Simulation summary

When Si-H bond oxidation of SiH3-H by H2O2 together with F⁻ in water (3 extra explicit H2O, preassociated etchant at 1 mol/L, multistep oxidation) is calculated with PBE0-D3(BJ)/SMD//B3LYP-D4 (remark: this method missed its lab check; the change with temperature is unreliable), the log₁₀(k_TST/s⁻¹) per bond (80 °C, [preassociated etchant] = 1 M) is -4.0.